Calculations on C₂Nb₄PZn (space group #38) with PBEsol yield an atomic volume of 13.8 A^3/atom. Calculations on Al₈AsCd₂P₅Sb₂Se₂ (space group #6) with HSE06 yield an atomic volume of 23.7 A^3/atom.